rev-vdW-DF2 run on CH2C(O)CHC(C)O on the (0001) surface of cobalt finished: shortest C-Co distance (adsorbate C, surface Co) = 1.85 Å, shortest O-Co distance (adsorbate O, surface Co) = 1.98 Å, d_max(C-C) within the adsorbate = 1.47 Å, C-O bond length of the adsorbed species = 1.35 Å